When ordered Zr₂In₀.₅Ga₀.₅ (C2/m, #12) is calculated with TM (remark: doubtful: the average over energy may be far from the value at the Fermi level itself, and can even change the other way), the density of states within about 0.2 eV of the Fermi energy is 0.723 states/eV per atom.
When ordered HfS₀.₅Se₁.₅ (Fmm2, #42) is calculated with r2SCAN+rVV10, the density of states within about 0.2 eV of the Fermi energy is 0.445 states/eV per atom.
We ran OFR2 on Ti3ZrC4 (Cmmm) (on the lattice of Ti3VC4) and found that its density of states within about 0.2 eV of the Fermi energy is 0.139 states/eV per atom.
We ran PBEsol on the Mo-Ni compound MoNi₇ (P-6m2, #187) (-1% equibiaxial strain in (0001)) and found that its density of states within about 0.2 eV of the Fermi energy is 1.142 states/eV per atom, its energy relative to the unstrained structure is 3.460 meV/atom and its mean biaxial stress (tension positive) is -4.905 GPa.
When the Zr-Ni compound ZrNi₈ (I4/mmm, #139) (in the unit cell of ZrIr₈) is calculated with PBEsol, the density of states within about 0.2 eV of the Fermi energy is 1.666 states/eV per atom, the DOS spin polarization near EF is -68.09 % and the largest local magnetic moment (spin contribution) is 0.465 Bohr magnetons.
When Mn2SbN (P-6m2) is calculated with PBEsol (remark: not the ground state), the density of states within about 0.2 eV of the Fermi energy is 0.874 states/eV per atom, the mean magnitude of the group velocity on the Fermi surface is 2.514 10⁵ m/s, the DOS spin polarization near EF is -23.73 % and the largest local magnetic moment (spin contribution) is 1.724 Bohr magnetons.
We ran r2SCAN on the Sc-Ag compound Sc₂Ag (I4/mmm, #139) (in the unit cell of Ti₂Ag) and found that its density of states within about 0.2 eV of the Fermi energy is 1.579 states/eV per atom and its mean magnitude of the group velocity on the Fermi surface is 2.633 10⁵ m/s.
We ran r2SCAN on FePd₂Se₂ (iron palladium selenide) (Ibam, #72) and found that its density of states within about 0.2 eV of the Fermi energy is 0.541 states/eV per atom, its DOS spin polarization near EF is 5.83 % and its largest local magnetic moment (spin contribution) is 2.813 Bohr magnetons.
When the Ti-W-Ru-Co compound TiWRu₃Co₃ (P-4m2, #115) (+2% equibiaxial strain in (100)) is calculated with r2SCAN, the density of states within about 0.2 eV of the Fermi energy is 1.066 states/eV per atom, the energy relative to the unstrained structure is 9.207 meV/atom and the mean biaxial stress (tension positive) is 5.738 GPa.
We ran r2SCAN on AgInSe₂ (silver indium selenide) (R-3m, #166) and found that its density of states within about 0.2 eV of the Fermi energy is 0.223 states/eV per atom and its mean magnitude of the group velocity on the Fermi surface is 3.520 10⁵ m/s.
When antiperovskite InSc₃N (Pm-3m, #221) (uniaxially strained by +1.5% along [001]) is calculated with mBEEF, the density of states within about 0.2 eV of the Fermi energy is 0.503 states/eV per atom, the energy relative to the unstrained structure is 2.140 meV/atom and the σ (uniaxial, tension positive) is 2.943 GPa.
We ran PBEsol on MnCu₅As (manganese copper arsenide) (P4/mmm, #123) and found that its density of states within about 0.2 eV of the Fermi energy is 0.556 states/eV per atom, its DOS spin polarization near EF is -27.84 % and its largest local magnetic moment (spin contribution) is 3.593 Bohr magnetons.
When the Mg-Sc-Au-Ga compound Mg₂ScAu₂Ga₂ (R-3m, #166) is calculated with vdW-DF-cx, the density of states within about 0.2 eV of the Fermi energy is 0.343 states/eV per atom.
We ran PBEsol on the Sr-Cd-Al compound SrCd₃Al₂ (P6/mmm, #191) and found that its density of states within about 0.2 eV of the Fermi energy is 0.353 states/eV per atom.
We ran r2SCAN on the V-Cu-Co compound V₆CuCo (Pm-3, #200) (remark: doubtful: the average over energy may be far from the value at the Fermi level itself, and can even change the other way) and found that its density of states within about 0.2 eV of the Fermi energy is 1.009 states/eV per atom.
When Cu₄InSn₂Sb (copper indium tin antimonide) (Pmm2, #25) is calculated with HSE06, the density of states within about 0.2 eV of the Fermi energy is 0.269 states/eV per atom.